DFT results

At the r2SCAN level, In₃Ga₃Sb₄As₂ (P3m1, No. 156) shows a mean atomic volume of 29.9 Å3/atom.
According to B3LYP+SOC, tetragonal Ag₂CdI₄ (I-42m, No. 121) has a mean atomic volume of 43.5 Å3/atom.